isolated Cl⁰–Cr⁰ atom pair, zero of energy at infinitely separated atoms, lowest electronic state obtained by scalar-relativistic ωB97M-V (remark: not checked against measurements) → interaction energy (1.8 Å apart) -2.096 eV, interaction energy (2 Å apart) -3.637 eV
LaPtAl (Pnma, No. 62), r2SCAN cell and atomic positions, with c > a > b by LAK → ballistic conductance per area (across the (001) plane) 0.201 ×10¹⁵ S/m², ballistic conductance per area (across the (100) plane) 0.246 ×10¹⁵ S/m², ballistic conductance per area (across the (010) plane) 0.243 ×10¹⁵ S/m², ballistic conductance per area (across the (110) plane) 0.261 ×10¹⁵ S/m², ballistic conductance per area (across the (101) plane) 0.232 ×10¹⁵ S/m², ballistic conductance per area (across the (011) plane) 0.236 ×10¹⁵ S/m²
gas-phase reaction Ti(OMe)3(OtBu) → Ti(OH)(OMe)3 + Me2C=CH2 by PBE0-D3(BJ) → magnitude of the transition state's imaginary frequency 940 cm-1, C-H distance in the transition state (breaking bond) 1.190 Å, O-C distance in the transition state (breaking bond) 2.376 Å, O-H distance in the transition state (forming bond) 1.572 Å
amorphous In-Ga-Zn oxide (In:Ga:Zn = 2:1:3) by DFT-r2SCAN (remark: a learned potential made the glass) → share of In atoms with coordination number 4 4 %, share of In atoms with coordination number 5 41 %, share of In atoms with coordination number 6 55 %, share of In atoms with coordination number 7 1 %
gas-phase reaction TaH5 + HF → TaH4F + H2 by r2SCAN-D4//PBE0-D3(BJ) → reaction enthalpy at 298 K -231.4 kJ/mol
cubic gallium monoarsenide, vacancy–copper complex (V$_\text{As}$–Cu$_\text{Ga}$), minimum-energy configuration at every charge state by DFT-r2SCAN → lowest principal value of the elastic dipole (positive if it expands the crystal) (charge -1, Fermi level at the valence band top) -12.6 eV, middle principal value of the elastic dipole (positive if it expands the crystal) (charge -1, Fermi level at the valence band top) -5.8 eV, highest principal value of the elastic dipole (positive if it expands the crystal) (charge -1, Fermi level at the valence band top) -2.6 eV
bare amorphous InGaZnO4, surface Zn atom (bonded to 3 O, and to O of the adsorbate; 1.6 Å below the adsorbate-free surface's top heavy atom) beside reacted acetic acid (split into C2H3O2 (on In and Zn) and H (on O)), coverage 0.86 per nm² by HSE06 ΔSCF on r2SCAN+rVV10 geometries (remark: its lab check passed, but had no case like this; one small patch, and a learned potential made the glass; its calibration, in a metal, may not carry over; other products may be lower) → core-level Zn 2p3/2 binding energy (from the vacuum level of the adsorbate-free surface, calibrated to one measured line) 1027.87 eV
bare W(110), reaction MoOCl4 → MoOCl3* + Cl* at a full inhibitor layer of (dimethylamino)trimethylsilane (bound by SiMe3(NMe2) → SiC5H14N* + ½ H2; 2.0 per nm²), 1.48 nm² cell, gas at 10 Pa by transition-state theory on optB88-vdW//r2SCAN+rVV10 (remark: not checked against measurements; other bonds change too; the inhibitors move aside, over an unknown barrier; the product can fall back, so it assumes a further step that takes 1 s; with estimated vibrations) → log10 of the net rate per site in s⁻¹, ignoring competing reactions (250 °C) 0.7, log10 of the net rate per site in s⁻¹, ignoring competing reactions (400 °C) 0.6, log10 of the net rate per site in s⁻¹, ignoring competing reactions (550 °C) 0.5
a-HfO$_{2}$ (6.7 OH/nm²), reaction O-H* + HfCp2Cl2 → O-Hf(C5H5)2Cl* + HCl (HfCp2Cl2 = dichlorobis(cyclopentadienyl)hafnium) at a full inhibitor layer of (dimethylamino)trimethylsilane (bound by SiMe3(NMe2) + H* → SiC3H9* + C2H7N; 2.5 per nm²), less one molecule per cell,, lateral cell area 1.19 nm², under 10 Pa of gas by transition-state theory on rev-vdW-DF2//r2SCAN+rVV10 (remark: not checked against measurements; from a constrained structure, not a true saddle; one patch of a glass that a learned potential made; with estimated vibrations) → Arrhenius activation energy of the reaction from the adsorbed state (250 °C) 1.55 eV, log10 of the rate constant of the reaction from the adsorbed state in s⁻¹ (250 °C) -1.5, log10 of the reaction probability per collision (250 °C) -11.1
HfF$_{4}$(100) with a single extra HfF$_{4}$ formula unit, ligand transfer F* + Si(CH3)4 → CH3* + SiF(CH3)3, which hands CH3 to the added Hf atom (originally bonded to 6 F), A = 1.52 nm² per surface cell by r2SCAN+rVV10 → C-Hf distance at the transition state (a bond that the reaction forms) 2.29 Å, Si-F distance at the transition state (a bond that the reaction forms) 1.97 Å, Si-C distance at the transition state (a bond that the reaction breaks) 2.39 Å, F-Hf distance at the transition state (a bond that the reaction breaks) 2.02 Å, lower bound on the transition state's imaginary frequency 218 cm-1
the gas-phase reaction CH3NHCCH → CH3NCCH + H by ωB97M(2)//PBE0-D3(BJ) (remark: not checked against measurements) → reaction enthalpy at 298 K 353.9 kJ/mol
gas-phase reaction Sr(NEt2)2 → Sr(NEt2) + NEt2 by CCSD(T)//PBE0-D3(BJ) (remark: not checked against measurements) → bond dissociation enthalpy at 298 K 271.3 kJ/mol